First-principles data

At the MACE-MPA-0 (machine-learned potential) level, Ba5In (space group P4/mmm) (+1.2% biaxial strain in the (100) plane) shows an energy relative to the unstrained cell of 1.142 meV/atom and a mean in-plane stress, positive in tension of 0.276 GPa.
According to rMS-RPBEl, ZnCo2Ge (space group Cmmm) has a density of states within about 0.4 eV of the Fermi level of 0.602 states/eV per atom.
At the r2SCAN level, Si7C (space group Pm) (on the lattice of Ge7C) shows a mean distance to the nearest neighbour of 2.222 Å and a mean distance from the Si site to its first shell of neighbours of 2.356 Å.
At the r2SCAN+rVV10+SOC level, Al3Cu3NbW (space group P4mm) shows a density of states within about 0.2 eV of the Fermi level of 0.590 states/eV per atom.
According to PBEsol, AuPt2Hf (space group P4/mmm) has a resistivity times mean free path, ρλ (in the basal plane) of 18.13 10⁻¹⁶ Ω m² and a resistivity times mean free path, ρλ (along c) of 8.077 10⁻¹⁶ Ω m².
At the B3LYP+SOC level, Na2CdI4 (space group I-42m) (remark: without LO-TO splitting) shows a highest zone-center phonon of 140 cm-1.
According to r2SCAN+SOC, AuAgIr2Lu4C2 (space group I4/mmm) (shear strain of +2.25% between the [100] and [001] directions) has a calculated band gap of 0.00 eV.
According to LDA, face-centered cubic zirconium has a density of states within about 0.4 eV of the Fermi level of 1.361 states/eV per atom.